According to B3LYP-D4/C-PCM with no outer waters, [Si(C6H6O7)(OH)3]- in aqueous media (trigonal bipyramidal, singlet, ligand bound by 1 alcohol O and 1 carboxyl O, protonated at carboxyl O ×2; ligand, in any protonation state: citrate) has a bond length from Si to the ligand's alcohol O of 1.710 Å, a bond length r(Si–O) to the ligand's carboxyl group of 1.881 Å, a shortest Si–OH bond length of 1.669 Å and a maximum Si–OH bond distance of 1.718 Å.